Calculated properties

Task: estimate the rev-vdW-DF2 result for Cl substituting for Si at the coincidence interface of tetragonal MoSi₂(110) with bilayer graphene (0.71 nm² per solute atom, 4:13 coincidence of surface unit cells, 13.9° in-plane rotation, strain in graphene of 2.1% and 1.8%) (remark: the same calculation in r2SCAN missed its lab check; an idealized interface, with no sites tried inside the graphene).
Answer: Rice-Wang embrittlement energy per solute atom, signed negative for embrittlers and positive for cohesion enhancers, solute ending up on the MoSi₂ fracture surface -1.00 eV

Q: What does r²SCAN give for W substituting for Ti at the coincidence interface of C54 TiSi2(001) with Si-terminated 3C-SiC(111) (one solute atom per 0.59 nm², matched at 3:7 surface cells, rotated by 10.7°, SiC strained by 1.6% and 1%, with a the shortest axis and c the longest) (remark: this method missed its lab check; an idealized interface, with no sites tried inside the SiC)?
A: The Rice-Wang embrittlement energy per solute atom, signed negative for embrittlers and positive for cohesion enhancers, solute ending up on the TiSi₂ fracture surface is 0.12 eV and the change in work of separation per unit area, solute on the TiSi₂ fracture surface is 0.03 J/m^2.

Q: What does PBEsol give for Mo (bcc) sigma-5 (210)[001] symmetric tilt boundary containing Sc (Γ = 1/0.89 atoms/nm²) (remark: only its sign in r2SCAN was checked against measurements)?
A: The Rice-Wang change in work of separation per solute atom, solute left in its as-cleaved position (negative if embrittling) is -0.67 eV.

Q: What does RPBE give for interstitial F at the (111) twin boundary in MnP-type NiSi (one solute atom per 1.14 nm²) (remark: not checked against measurements; the cut leaves faces that lie above the crystal's plain ones)?
A: The Rice-Wang change in work of separation per solute atom, solute left in its as-cleaved position (negative if embrittling) is -2.24 eV.

Q: What does PBEsol give for C-doped Σ3 (112)[1-10] symmetric tilt grain boundary in bcc Ta (Γ = 1/0.80 atoms/nm²) (remark: only its sign in r2SCAN was checked against measurements)?
A: The Rice-Wang change in cleavage work per impurity atom (negative when embrittling), impurity at its minimum-energy site on either cleaved surface is 0.38 eV.

Q: What does PBEsol give for Mo on an Al site at the Σ5 (310)[001] symmetric tilt grain boundary of θ-phase CuAl₂ (Γ = 1/0.91 atoms/nm²) (remark: not checked against measurements)?
A: The Rice-Wang change in cleavage work per impurity atom (negative when embrittling), impurity at its minimum-energy site on either cleaved surface is 0.16 eV.

Q: What does r²SCAN give for C at the coincidence-site interface formed by joining Cu(111) to W(110) (solute coverage 1 atom per 1.11 nm², 10:8 coincidence cell, 5.3° rotation, W strained -0.3% and -2.3%) (remark: this method missed its lab check; an idealized interface, with no sites tried inside the W; the conductor would break within itself first)?
A: The Rice-Wang change in work of separation per solute atom, solute on the Cu fracture surface (negative if embrittling) is 1.61 eV and the work of separation with solute minus that without, per area (solute on the Cu side of the fracture) is 0.23 J/m^2.

Q: What does r²SCAN give for ruthenium substituted on a Si site at the CSL interface between C54-type TiSi₂(001) and bcc Ta(110) (one solute per 1.18 nm² of interface, 6:15 commensurate surface cells, twist angle 10.7°, in-plane strains of 1.6% and 0.2% in Ta, axes chosen so that a < b < c) (remark: this method missed its lab check; an idealized interface, with no sites tried inside the Ta; the conductor would break within itself first)?
A: The Rice-Wang embrittlement energy per solute atom, signed negative for embrittlers and positive for cohesion enhancers, solute ending up on the TiSi₂ fracture surface is 0.09 eV and the change in work of separation per unit area, solute on the TiSi₂ fracture surface is 0.01 J/m^2.